Simulation summary

Heusler HfPd2Al (110) (Fm-3m), thickness t = 9.0 Å by GGA-PBEsol => workfunction 4.17 eV
Pt3AuZn4 (110) (P4/mmm), thickness t = 8.1 Å by GGA-PBEsol => workfunction 4.89 eV
WFePt2 (110) (P4/mmm), thickness t = 5.8 Å by r²SCAN => workfunction 4.85 eV
Ti4MoBi (010) (C2/m), thickness t = 3.4 Å by DFT-LDA => workfunction 3.69 eV
MgPdGa (P-62m), (10-10) surface, 21.3 Å film by HSEsol => workfunction 4.32 eV
InSn (110) (I41/amd), thickness t = 3.4 Å by HSE => workfunction 4.08 eV
Zr2Sn, film with its surfaces parallel to the (100) planes, around 8 angstroms thick, outermost tin swapped out for lead by GGA-PBEsol => workfunction 3.86 eV
BaRhPdSb2 (100) (P4/nmm), thickness t = 7.0 Å by r²SCAN+D3(BJ)+SOC => workfunction 3.61 eV
Ba2Sr3Pd (Immm), (100) surface, 8.8 Å film by HSEsol => workfunction 2.53 eV
MgHfNiZn (110) (F-43m), thickness t = 11.1 Å by r²SCAN+rVV10 => workfunction 4.15 eV
Co3Zn2Ge2, film with its surfaces parallel to the (0001) planes, ~13 Å thick, indexed on the ordered crystal's axes, outermost Zn replaced by Ag by DFT-LDA => workfunction 3.94 eV
Ti3TaRu4 (P4/mmm), (110) surface, 10.9 Å film by r²SCAN => workfunction 4.60 eV
CaPtGa (11-20) (P-6m2), thickness t = 10.7 Å by r²SCAN => workfunction 3.62 eV
V2CrB6 (10-10) (P6/mmm), thickness t = 17.8 Å by r²SCAN (remark: doubtful) => workfunction 5.37 eV
Ti2WNi (110) (P4/mmm), thickness t = 4.4 Å by HSE => workfunction 4.30 eV
Ta4W (100) (I4/m), thickness t = 10.9 Å by rVV10 => workfunction 4.29 eV
TiVC (100) (I-4m2), thickness t = 8.2 Å by r²SCAN+rVV10 => workfunction 3.84 eV
La3RuSn, film with its surfaces parallel to the (010) planes, ~7 Å thick, indexed on the ordered crystal's axes, outermost La replaced by Lu by GGA-PBEsol => workfunction 3.07 eV
ScTe2 (100) (Immm), thickness t = 11.7 Å by BEEF-vdW => workfunction 4.93 eV
Y2Pd6B (0001) (R-3m), thickness t = 9.3 Å by HSE => workfunction 4.36 eV
KMnTe2 (100) (I-4m2), thickness t = 4.3 Å by TM => workfunction 4.54 eV
Ti3TaNb (110) (C2/m), thickness t = 12.8 Å by optB88-vdW => workfunction 3.77 eV
MgPtNiAl (F-43m), (110) surface, 8.5 Å film by r²SCAN+rVV10 => workfunction 4.47 eV
Cu6Zn5Ge (001) (P2/m), thickness t = 12.7 Å by GGA-PBEsol => workfunction 4.77 eV
YCoAl2, film with its surfaces parallel to the (001) planes, around 14 angstroms thick, outermost aluminum swapped out for silicon by DFT-LDA => workfunction 4.32 eV
Nb4GaSb2 (I4/mcm), (101) surface, 8.9 Å film by HSE => workfunction 4.10 eV
Mg5LaY2 (100) (I4/mmm), thickness t = 13.2 Å by r²SCAN => workfunction 3.48 eV
TiFeCoSn (F-43m), (110) surface, 4.2 Å film by GGA-PBEsol => workfunction 4.23 eV
WNi2 (110) (Immm), thickness t = 8.5 Å by r²SCAN => workfunction 5.05 eV
Pd2In (001) (Pnma), thickness t = 4.1 Å by HSE12s => workfunction 4.43 eV
BaRh2In (R-3m), (10-10) surface, 4.0 Å film by DFT-LDA => workfunction 2.88 eV
RbSb (010) (P21/c), thickness t = 17.9 Å by WC => workfunction 2.56 eV